When MgCaO2 (No. 10) is calculated with r²SCAN, the magnetization M is 0.0 μ_B/atom.

We ran r2SCAN+U on Cu2LiO2 (No. 62) and found that its magnetization M is 0.0 μ_B/atom.

When FeY2Li2S5 (No. 8) is calculated with r²SCAN (remark: the magnetic order is undecided), the magnetization M is 0.0 μ_B/atom.

We ran r2SCAN+rVV10 on TeS2 (No. 40) and found that its magnetization M is 0.0 μ_B/atom.

We ran r2SCAN+rVV10 on NbInBiTe5 (No. 11) (remark: the magnetic order is undecided) and found that its magnetization M is 0.0 μ_B/atom.

When DyZr3N2 (I4/mmm) is calculated with r²SCAN (remark: 4f moments left out), the magnetization M is 0.0 μ_B/atom.

When Fe2NiSiO6 (No. 2) is calculated with HSE, the magnetization M is 0.2 μ_B/atom.

When YScPa2O8 (P-42m) is calculated with r²SCAN, the magnetization M is 0.0 μ_B/atom.

When ZnRb5GeBr3 (No. 51) is calculated with r²SCAN, the magnetization M is 0.0 μ_B/atom.

We ran r2SCAN+rVV10 on Y2Cu3As4 (P4mm) and found that its magnetization M is 0.0 μ_B/atom.

When Zn3TeO6 (No. 15) is calculated with r²SCAN, the magnetization M is 0.0 μ_B/atom.

When Cu2BaO3 (No. 141) is calculated with r²SCAN, the magnetization M is 0.0 μ_B/atom.

We ran r²SCAN on In5C3 (P2) and found that its magnetization M is 0.0 μ_B/atom.

When MnW4Si3 (No. 140) is calculated with r²SCAN, the magnetization M is 0.0 μ_B/atom.

We ran r²SCAN on Zn4BaO5 (No. 4) and found that its magnetization M is 0.0 μ_B/atom.

We ran r²SCAN on Rh2Ti3 (No. 139) and found that its magnetization M is 0.0 μ_B/atom.

We ran r²SCAN on Rh5Fe3Si2 (No. 127) and found that its magnetization M is 1.2 μ_B/atom.

When W2Y2O7 (No. 12) is calculated with r2SCAN+U (remark: the magnetic order is undecided), the magnetization M is 0.0 μ_B/atom.

We ran r2SCAN+U on Fe4BaO7 (No. 176) and found that its magnetization M is 0.0 μ_B/atom.

When GaAsSe (No. 55) is calculated with r²SCAN, the magnetization M is 0.0 μ_B/atom.

We ran r²SCAN on NiW2Sr (No. 11) (remark: the magnetic order is undecided) and found that its magnetization M is 0.0 μ_B/atom.

When SnCr2BaS5 (No. 14) is calculated with r²SCAN, the magnetization M is 0.0 μ_B/atom.

We ran r2SCAN+U on LuTiO3 (Cc) and found that its magnetization M is 0.0 μ_B/atom.

We ran r²SCAN on ordered Hf0.5Zr0.5Fe2 (No. 216) and found that its magnetization M is 1.2 μ_B/atom.

When LuBaRbTeO6 (No. 216) is calculated with r²SCAN, the magnetization M is 0.0 μ_B/atom.

We ran r²SCAN on Sn5Co4 (No. 164) (remark: the magnetic order is undecided) and found that its magnetization M is 0.8 μ_B/atom.

We ran r2SCAN+rVV10 on V2AlAs3 (P63/mcm) and found that its magnetization M is 0.0 μ_B/atom.

When MnFeN2 (P-4m2) is calculated with r²SCAN, the magnetization M is 0.2 μ_B/atom.

We ran r²SCAN on LaTi4Pd2 (R-3m) (remark: the magnetic order is undecided) and found that its magnetization M is 0.0 μ_B/atom.

When CuGa2AsSe2 (I-4m2) is calculated with r²SCAN, the magnetization M is 0.0 μ_B/atom.

When CoMgO2 (No. 156) is calculated with r2SCAN+U, the magnetization M is 0.0 μ_B/atom.

We ran r2SCAN+U on Mn3Ca2F10 (No. 166) and found that its magnetization M is 0.0 μ_B/atom.